DFT results

monoclinic ZrO2 (P21/c), Ti on Zr's site next to Y on Zr's site, in its lowest form at each charge by DD-r²SCAN (remark: the pair may not be bound; not checked against measurements) -> defect relaxation volume in charge state -2 at EF = E_VBM 6.7 Å3, relaxation volume (charge state -2, electron reservoir at the CBM) 6.1 Å3
α-quartz SiO2 (P3221), F on O's site next to Ge on Si's site, in its lowest form at each charge by hybrid DFT (HSE06) (remark: not checked against measurements) -> relaxation volume in charge state 0 22.3 Å3
rhombohedral lanthanum aluminate, Hf–vacancy defect pair (Hf(Al)–V(O)), in its lowest form at each charge by hybrid DFT (HSE06) (remark: rough, as the host's stress is far from linear; not checked against measurements) -> defect relaxation volume in charge state -1 at EF = E_VBM 13.5 Å3, relaxation volume (charge state -1, electron reservoir at the CBM) 15.0 Å3
hexagonal gallium nitride, Sc–F defect pair (Sc(Ga)–F(i)), in its lowest form at each charge by hybrid DFT (HSE06) (remark: not checked against measurements) -> defect relaxation volume in charge state -1 at EF = E_VBM 13.5 Å3, relaxation volume (charge state -1, electron reservoir at the CBM) 7.4 Å3, rate of change of the formation energy with equibiaxial tensile strain in (001), charge -1, Fermi level at the top of the valence band -256 meV/%, lowest slope of formation energy vs. tensile strain among defect orientations, uniaxial stress along [100], charge -1, Fermi level at the valence band maximum -90 meV/%, strain coefficient of the formation energy (tension positive) for uniaxial loading along [100] with free lateral relaxation, most positive over orientations, charge -1, Fermi level at EV -82 meV/%
wurtzite aluminum nitride, Be–O defect pair (Be(Al)–O(N)), in its lowest form at each charge by DD-r²SCAN (remark: not checked against measurements) -> relaxation volume in charge state 0 -4.0 Å3, dE_f/dε for biaxial strain in the (001) plane, tension positive, q = 0 55 meV/%, lowest slope of formation energy vs. tensile strain among defect orientations, uniaxial stress along [100], charge 0 1 meV/%, dE_f/dε for uniaxial stress ∥ [100] (ε > 0 in tension, q = 0, max. over orientations) 57 meV/%
zircon-type hafnium silicate, Si–Si defect pair (Si(Hf)–Si(Hf)), in its lowest form at each charge by HSEsol (remark: not checked against measurements) -> defect relaxation volume in charge state -2 at EF = E_VBM 11.0 Å3, relaxation volume (charge state -2, electron reservoir at the CBM) 3.8 Å3, rate of change of the formation energy with equibiaxial tensile strain in (001), charge -2, Fermi level at the top of the valence band -153 meV/%, lowest slope of formation energy vs. tensile strain among defect orientations, uniaxial stress along [100], charge -2, Fermi level at the valence band maximum -76 meV/%, strain coefficient of the formation energy (tension positive) for uniaxial loading along [100] with free lateral relaxation, most positive over orientations, charge -2, Fermi level at EV -68 meV/%
4H-SiC (P63mc), Si on C's site next to interstitial N, in its lowest form at each charge by DFT (r2SCAN) (remark: the pair may not be bound; not checked against measurements) -> defect relaxation volume in charge state -1 at EF = E_VBM 26.3 Å3, relaxation volume (charge state -1, electron reservoir at the CBM) 25.9 Å3, rate of change of the formation energy with equibiaxial tensile strain in (001), charge -1, Fermi level at the top of the valence band -707 meV/%, lowest slope of formation energy vs. tensile strain among defect orientations, uniaxial stress along [100], charge -1, Fermi level at the valence band maximum -365 meV/%, strain coefficient of the formation energy (tension positive) for uniaxial loading along [100] with free lateral relaxation, most positive over orientations, charge -1, Fermi level at EV -211 meV/%
alpha-quartz germanium dioxide, interstitial vanadium atom, in the lowest form on its migration path by hybrid DFT (HSE06) (remark: a rival form or path lies close; not checked against measurements) -> defect relaxation volume in charge state +2 at EF = E_VBM 6.8 Å3, relaxation volume (charge state +2, electron reservoir at the CBM) 24.8 Å3
alpha-alumina (R-3c), N–Si defect pair (N(O)–Si(Al)), in its lowest form at each charge by DFT (r2SCAN) (remark: not checked against measurements) -> defect relaxation volume in charge state -2 at EF = E_VBM 12.3 Å3, relaxation volume (charge state -2, electron reservoir at the CBM) -3.6 Å3, rate of change of the formation energy with equibiaxial tensile strain in (001), charge -2, Fermi level at the top of the valence band -528 meV/%, lowest slope of formation energy vs. tensile strain among defect orientations, uniaxial stress along [100], charge -2, Fermi level at the valence band maximum -195 meV/%, strain coefficient of the formation energy (tension positive) for uniaxial loading along [100] with free lateral relaxation, most positive over orientations, charge -2, Fermi level at EV -175 meV/%
monoclinic hafnium oxide (P2_1/c), Mg–Sc defect pair (Mg(Hf)–Sc(Hf)), in its lowest form at each charge by DD-r²SCAN (remark: not checked against measurements) -> defect relaxation volume in charge state -1 at EF = E_VBM 1.1 Å3, relaxation volume (charge state -1, electron reservoir at the CBM) -0.1 Å3, rate of change of the formation energy with equibiaxial tensile strain in (001), charge -1, Fermi level at the top of the valence band -6 meV/%, slope of defect formation energy vs. tensile strain, uniaxial stress along [100], charge -1, Fermi level at the valence band edge -80 meV/%
carbon (Fd-3m), substitutional Sb on the C site at the (111) intrinsic stacking fault, charge 0, with its carrier, as in a heavily doped crystal by r²SCAN (VASP) -> relaxation volume far from the fault 18.3 Å3
beta-gallium oxide, Zn–Zn defect pair (Zn(Ga)–Zn(Ga)), in its lowest form at each charge by hybrid DFT (HSE06) (remark: not checked against measurements) -> defect relaxation volume in charge state -1 at EF = E_VBM 6.9 Å3, relaxation volume (charge state -1, electron reservoir at the CBM) -0.5 Å3
cuprous oxide (Pn-3m), Cl–Zn defect pair (Cl(O)–Zn(Cu)), in its lowest form at each charge by DD-r²SCAN (remark: not checked against measurements) -> relaxation volume in charge state 0 4.3 Å3, biaxial strain coefficient of the defect formation energy ((001) plane, tensile positive), lowest value over all orientations, charge state 0 -13 meV/%, upper bound over defect orientations of the formation energy change per unit tensile biaxial strain in the (001) plane, defect charge 0 -6 meV/%, lowest slope of formation energy vs. tensile strain among defect orientations, uniaxial stress along [110], charge 0 -58 meV/%, dE_f/dε for uniaxial stress ∥ [110] (ε > 0 in tension, q = 0, max. over orientations) 51 meV/%
wurtzite zinc oxide (P6_3mc), Li–Li defect pair (Li(Zn)–Li(Zn)), in its lowest form at each charge by DD-r²SCAN (remark: not checked against measurements) -> relaxation volume in charge state 0 2.0 Å3, dE_f/dε for biaxial strain in the (001) plane, tension positive, q = 0 -11 meV/%, lowest slope of formation energy vs. tensile strain among defect orientations, uniaxial stress along [100], charge 0 -33 meV/%, dE_f/dε for uniaxial stress ∥ [100] (ε > 0 in tension, q = 0, max. over orientations) 42 meV/%
HfZrO4 (Pc), N on O's site next to N on O's site, an ordered alloy, in its lowest form at each charge by DD-r²SCAN (remark: the spin is unsure; a doubtful electronic state; not checked against measurements) -> defect relaxation volume in charge state +2 at EF = E_VBM 7.3 Å3, relaxation volume (charge state +2, electron reservoir at the CBM) 11.6 Å3, rate of change of the formation energy with equibiaxial tensile strain in (001), charge +2, Fermi level at the top of the valence band -109 meV/%, slope of defect formation energy vs. tensile strain, uniaxial stress along [100], charge +2, Fermi level at the valence band edge -28 meV/%
zinc-blende ZnSe (F-43m), Au replacing Zn (Au(Zn)), in its lowest form at each charge by hybrid DFT (HSE06) (remark: not checked against measurements) -> defect relaxation volume in charge state -1 at EF = E_VBM 5.6 Å3, relaxation volume (charge state -1, electron reservoir at the CBM) -5.9 Å3, rate of change of the formation energy with equibiaxial tensile strain in (001), charge -1, Fermi level at the top of the valence band -18 meV/%, slope of defect formation energy vs. tensile strain, uniaxial stress along [110], charge -1, Fermi level at the valence band edge -9 meV/%
trimolybdenum silicide (Pm-3n), one C atom captured by the Mo monovacancy, C next to 1 Si and 5 Mo by DFT (r2SCAN) (remark: rough, from a coarse k-mesh) -> relaxation volume ΔV_rel -5.5 Å3
c-boron arsenide, interstitial Ta atom (Ta(i)), in the lowest form on its migration path by DFT (r2SCAN) (remark: not checked against measurements) -> defect relaxation volume in charge state +1 at EF = E_VBM 24.6 Å3, relaxation volume (charge state +1, electron reservoir at the CBM) 23.5 Å3
titanium diboride (P6/mmm), C hopping between interstitial positions, at the highest saddle for diffusion within the (001) plane, C next to 2 B and 3 Ti by DFT (r2SCAN) (remark: rough, from a coarse k-mesh) -> relaxation volume ΔV_rel 9.4 Å3
diamond cubic silicon, S–Se defect pair (S(Si)–Se(Si)), in its lowest form at each charge by DFT (r2SCAN) -> relaxation volume in charge state 0 3.4 Å3, dE_f/dε for biaxial strain in the (001) plane, tension positive, q = 0 -26 meV/%, lowest slope of formation energy vs. tensile strain among defect orientations, uniaxial stress along [110], charge 0 -33 meV/%, dE_f/dε for uniaxial stress ∥ [110] (ε > 0 in tension, q = 0, max. over orientations) 8 meV/%
zircon-type ZrSiO4, Al–F defect pair (Al(Si)–F(O)), in its lowest form at each charge by DD-r²SCAN (remark: not checked against measurements) -> defect relaxation volume in charge state -1 at EF = E_VBM 9.3 Å3, relaxation volume (charge state -1, electron reservoir at the CBM) 5.0 Å3
tantalum nitride (P-6m2), one Cl atom captured by the Ta monovacancy, Cl next to 6 N and 7 Ta by DFT (r2SCAN) (remark: rough, from a coarse k-mesh) -> relaxation volume ΔV_rel 4.2 Å3
periclase (magnesium oxide), Ti–vacancy defect pair (Ti(Mg)–V(O)), in its lowest form at each charge by hybrid DFT (HSE06) (remark: not checked against measurements) -> defect relaxation volume in charge state +1 at EF = E_VBM 3.3 Å3, relaxation volume (charge state +1, electron reservoir at the CBM) 13.7 Å3
c-indium oxide, Mo–vacancy defect pair (Mo(In)–V(In)), in its lowest form at each charge by DD-r²SCAN (remark: not checked against measurements) -> relaxation volume in charge state 0 -0.2 Å3, biaxial strain coefficient of the defect formation energy ((001) plane, tensile positive), lowest value over all orientations, charge state 0 -41 meV/%, upper bound over defect orientations of the formation energy change per unit tensile biaxial strain in the (001) plane, defect charge 0 27 meV/%, lowest slope of formation energy vs. tensile strain among defect orientations, uniaxial stress along [110], charge 0 -24 meV/%, dE_f/dε for uniaxial stress ∥ [110] (ε > 0 in tension, q = 0, max. over orientations) 34 meV/%